DFT results

amorphous In-Ga-Zn oxide (In:Ga:Zn = 2:1:1), O atom (bonded to 1 In, 1 Ga and 1 Zn at 1.86 to 2.15 Å), defect-free, quenched sample 8
functional: LAK on r2SCAN geometries
remark: such values missed their lab check; a learned potential made the glass; the sign means little, as η is near 1
¹⁷O quadrupole coupling constant (C_Q): 5.26 MHz

hydroxylated wurtzite ZnO(0001), with 5.6 bridging OH per nm², O atom (in CH4GaO; bonded to H and Ga, and to Zn of the surface) of the adsorbed product of the step O-GaMe2* + H2O → O-GaMe(OH)* + CH4 (earlier: GaMe3 binds at O-H and loses Me as CH4), coverage 0.92 per nm²
functional: r2SCAN ΔSCF on r2SCAN+rVV10 geometries
remark: not checked against measurements; the slab has an unscreened polarization field; the product may have lower forms
O 1s XPS peak shift in binding energy, referenced to O with 2 bonded H neighbours in H$_{2}$O vapour: -4.85 eV
initial-state O 1s chemical shift referenced to O bonded to 2 H atoms in the free H$_{2}$O molecule: -1.53 eV
final-state term of ΔBE(O 1s) vs. gas-phase H$_{2}$O (reference O bonded to 2 H): -3.32 eV

4H-SiC [P6$_{3}$mc, hexagonal], $\mathrm{Be_{C}}$, 4H polytype, charge +1, spin 3/2, on the quasi-cubic site of C, about C3v symmetry, nucleus: Si with 3 C at 1.87 Å and 1 Be at 2.10 Å, 2.1 Å from the atom with the most spin, mean of 3 alike
functional: DD-PBE0 on HSE06 geometries
remark: this charge is never the stable one
net unpaired spin inside the atomic Voronoi polyhedron: 0.211 electrons

diamond cubic Si [Fd-3m], Au on Si's site next to Te on Si's site, charge +1, spin 1, about C3v symmetry, nucleus: Si with 4 Si at 2.34 to 2.36 Å, 5.79 Å from the atom with the most spin, mean of 3 alike
functional: r2SCAN on HSE06 geometries
remark: the ground state is unsure
net unpaired spin inside the atomic Voronoi polyhedron: 0.021 electrons

amorphous Ga-Zn-O with Ga:Zn = 1:1, O atom (bonded to 2 Ga and 1 Zn; 3.37 Å from the defect) at an O vacancy holding one H (charge +1; as H on metal; the missing O was bonded to 1 Ga and 3 Zn; nearest metals Zn at 1.9 Å, Zn at 1.9 Å, Ga at 2.0 Å, Zn at 2.4 Å and Zn at 3.7 Å)
functional: r2SCAN meta-GGA
remark: not checked against measurements; a learned potential made the glass; without the cell's charged background, about 0.2 eV higher per unit of positive charge; with the core hole its sign may differ
ΔE$_{B}$(O 1s, initial state) with respect to the pristine-film O average: 0.57 eV
initial-state chemical shift of the O 1s XPS binding energy from the same atom's defect-free value: 0.23 eV

adsorbed CH$_{3}$OH on Ru(10$\bar{1}$5) (cyclopentadienyl precoverage 1.8 nm⁻²), supercell area of 1.69 nm²
functional: rev-vdW-DF2
remark: this method missed its lab check on clean surfaces
adsorption energy, with more negative values meaning stronger binding: -0.82 eV

AlN (10$\bar{1}$0) bearing one NH$_{2}$ on every topmost Al atom and one H on every topmost N atom, recoil ejection of H from the surface, outward normal impulse on an outermost hydrogen atom bound to 1 surface nitrogen atom, 0.93 nm² simulation cell at 0 K
functional: r2SCAN meta-GGA
remark: on a coarse k-mesh that may miss the band edges
theoretical slab E$_{g}$ before the momentum kick: 4.26 eV

C [Fd$\bar{3}$m, cubic], $\mathrm{H_{i}}$–$\mathrm{S_{C}}$ center, overall spin moment 0 μB when the defect charge is +1, 1 μB when it is 0
functional: DD-r2SCAN
remark: such values missed their lab check
emission linewidth at 0 K for electron capture by the +1 charge state: 0.31 eV
emission bandwidth at 0 K for hole capture by a center of charge 0: 0.46 eV

enolic hexafluoroacetylacetone on pristine MgO(100), 0.71 intact molecules per nm²
functional: rev-vdW-DF2//r2SCAN+rVV10
remark: not checked against measurements; at best metastable, as a reacted form is lower in r2SCAN+rVV10; a bond of the surface opens
E$_{ad}$ (negative values indicate attraction to the surface): -0.98 eV

SiF$_{2}$CH$_{3}$* dissociation to SiFCH$_{3}$* + F* on the CoSi$_{2}$(110) surface exposing both Co and Si
functional: r2SCAN+rVV10//rev-vdW-DF2
remark: the same calculation in rev-vdW-DF2 missed its lab check
intrinsic activation energy of the surface step, from the adsorbed reactant: 0.44 eV

rutile GeO2 [P42/mnm], Y on Ge's site, net spin 1 μB at charge 0 and 0 μB at charge -1
functional: DD-r2SCAN
remark: such values missed their lab check
vertical optical emission energy, conduction band to defect, charge 0 before capture: 2.49 eV
E$_{opt}$ (vertical), hole photoionization to the valence band from charge 0: 2.51 eV

cubic Y2O3 [Ia-3], Al on Y's site next to Zr on Y's site, charge 0, spin 1/2, on the Y site with 6 O at a mean 2.28 Å and the Y site with 6 O at a mean 2.28 Å, about C1 symmetry, nucleus: Y with 6 O at 2.26 to 2.34 Å, 3.85 Å from the atom with the most spin
functional: r2SCAN on HSE06 geometries
net unpaired spin inside the atomic Voronoi polyhedron: 0.086 electrons

a shorted capacitor of polar (Pca21) HfO2 (001) between Mo(110) electrodes, 8 cation planes thick, bcc Mo strained to fit the film, abrupt single-domain model, polarization counted from cubic fluorite, with 1/2 O removed and 1/2 N added for each outermost cation at its top interface, polarized toward the top interface
functional: PBEsol on r2SCAN+rVV10 geometries
remark: not checked against measurements
out-of-plane E-field in the film (negative if depolarizing): -1.3 MV/cm

Cr at the Rh/β-Si$_{3}$N$_{4}$ coincidence phase boundary, (111) plane of Rh against (0001) plane of β-Si$_{3}$N$_{4}$, area per solute 1.56 nm², supercell with 25:3 surface cells, rotation angle 30°, in-plane strains in Si$_{3}$N$_{4}$ of 2% and 2%
functional: DFT (PBEsol)
remark: the same calculation in r2SCAN missed its lab check; an idealized interface, with no sites tried inside the Si3N4; the fracture surfaces are metastable
free-surface minus interface segregation energy per solute atom (Rice-Wang, negative = embrittling), with the solute on the Rh fracture surface: -0.19 eV

In-Ga-Zn oxide (amorphous, 1:4:1 metal atomic ratio), H atom (neighbours Ga at 1.57 Å (which has 3 O), Zn at 2.23 Å (2 O); nearest O at 2.60 and 2.63 Å) at an O vacancy holding one H (charge -1; as H on metal; the missing O was bonded to 2 Ga and 1 Zn; nearest metals Zn at 1.6 Å, Ga at 1.7 Å, Ga at 1.9 Å, Ga at 3.2 Å and Ga at 3.2 Å)
functional: LAK on r2SCAN geometries
remark: such values missed their lab check, which had only other elements; a learned potential made the glass; metals trap two of the electrons, and in HSE06 such forms are almost never as stable as charge +1
C_Q(²H): 0.074 MHz
asymmetry parameter η of the electric field gradient tensor: 0.07

clean RuAl(110) surface, ordered monolayer of the thiol C2H6S (R-SH → RS* + ½ H2, R = ethyl), 5.32 molecules per square nanometre, with 2 in the computational cell
functional: r2SCAN+rVV10 on rev-vdW-DF2 geometries
remark: not checked against measurements; r2SCAN+rVV10's magnetism here may be an artefact
ΔE$_{rxn}$ per molecule (vs uncoated surface + gas, negative if favourable): -2.21 eV
bare-surface work function Φ$_{0}$: 4.81 eV

hexagonal WSe$_{2}$ (2H, P63/mmc) with 6.25% Sb occupancy of the Se site (2.0×10²¹ Sb atoms/cm³), non-SOC calculation, bulk layered phase, ordered array of charge-neutral dopants, undoped lattice constants from r2SCAN+rVV10
functional: LAK on r2SCAN+rVV10 geometries
remark: the same calculation in HSE06 missed its lab check
theoretical ΔE$_{g}$ (undoped host, same hole density, jellium background): 0.001 eV

indium–oxygen bond rupture by H$_{2}$O$_{2}$ in water, with the oxygen–oxygen bond preserved, for the In(OH)$_{2}$(H$_{2}$O)–OSi(OH)$_{3}$ cluster representing indium silicate, explicit solvation by 3 further H2O, 1 mol dm⁻³ etchant, mechanism in which the metal first coordinates the new ligand
functional: LC-ωPBE-D3(BJ)/SMD//B3LYP-D4
remark: this method missed its lab check; a structure keeps a stray imaginary mode; the metal has fewer neighbors than in many solids, so may react far more easily than its film; the metal may hold too few waters; ωB97M-V's barriers on metals are below measured ones; forms with a further bridge, which can be much lower, were left out
Gibbs free energy of activation ΔG‡ at 25 °C for the greatest climb from the reactants or any previously reached minimum: 43.2 kJ/mol
decadic logarithm of the Eyring–Polanyi rate per bond in s⁻¹ at 25 °C with etchant at 1 mol dm⁻³: 5.2

reaction MoH2Cp2* → MoH2(Cp)* + (Cp)* on Mo(321) precovered with 1.8 (Cp) per nm², supercell area of 1.67 nm²
functional: rev-vdW-DF2
remark: this method missed its lab check on clean surfaces' barriers; an adsorbate's ring lies on the surface, and has nearly left its metal; an adsorbed state may be short-lived; it may split as it lands; the barrier may be far too high, as the path may not begin at the reactant's lowest pose
intrinsic activation energy of the surface step, from the adsorbed reactant: 0.51 eV

Cl diffusion along the Σ3 (112)[1-10] symmetric tilt grain boundary in bcc W
functional: r2SCAN meta-GGA
remark: this method missed its lab check
vacancy-mediated migration barrier of substitutional Cl on W sites along [11$\bar{1}$], as an Cl–vacancy pair: 2.79 eV

two-layer HfSSe on ZrS$_{2}$ heterostructure in the AbC BaC stacking, with Se-Hf-S sequence from the bottom in the top layer, site letters run upward, cations lowercase and anions uppercase, layers constrained to equal in-plane lattice constants
functional: HSE06-D3(BJ) on r2SCAN+rVV10 geometries
remark: not checked against measurements; sensitive to the layer spacing, which this method didn't relax
total energy relative to the AbC AcB stacking: 4.93 meV per unit cell

In-Ga-Zn oxide (amorphous, 2:3:1 metal atomic ratio), Zn atom (bonded to 4 O; 2.68 Å from the defect) at an O vacancy (charge 0; the missing O was bonded to 2 Ga and 1 Zn; nearest metals Ga at 1.6 Å, Ga at 1.7 Å, Zn at 2.7 Å, Ga at 3.4 Å and Zn at 3.5 Å)
functional: r2SCAN meta-GGA
remark: not checked against measurements; a learned potential made the glass; with the core hole its sign may differ
ΔE$_{B}$(Zn 1s, initial state) with respect to the pristine-film Zn average: 0.37 eV
initial-state chemical shift of the Zn 1s XPS binding energy from the same atom's defect-free value: 0.29 eV

wurtzite AlN(0001) capacitor with short-circuited Pt(111) electrodes, 8 cation planes thick, fcc Pt strained to fit the film, abrupt single-domain model, with 1 N added for each outermost cation at its top interface
functional: RPBE on r2SCAN+rVV10 geometries
remark: not checked against measurements; an electrode reconstructed
shift in the average of the top and bottom electron barriers on switching the polarization from down to up: -0.88 eV
energy of the up-polarized state relative to the down-polarized state: 0.45 J/m2

zinc blende GeSi, $\mathrm{Ir_{Si}}$, ordered model, q = +1, n$_{def}$ = 1×10²⁰ cm⁻³, without phonon-carrier scattering
functional: HSE06 (partly with r2SCAN force constants) + T-matrix and Boltzmann transport
remark: the same calculation in r2SCAN missed its lab check on dopants that give free carriers; from a small supercell, whose images affect the defect strongly; the real, disordered material conducts heat much less well
phonon thermal conductivity k$_{ph}$ at 300 K for a Casimir length of 20 nm: 7.99 W/m-K
phonon thermal conductivity k$_{ph}$ at 300 K for a Casimir length of 100 nm: 15.8 W/m-K
phonon thermal conductivity k$_{ph}$ at 300 K for a Casimir length of 1000 nm: 24.9 W/m-K